First-principles data

| formula | space group | system | theory | remark | relaxation volume (charge 0) [Å³] |
|---|---|---|---|---|---|
| β-gallia | - | point defect Cu_Ga, in its lowest form at each charge | DFT (r2SCAN) | not checked against measurements | -0.8 |
| monoclinic HfO2 | P21/c | F on O's site, in its lowest form at each charge | HSEsol | not checked against measurements | 2.8 |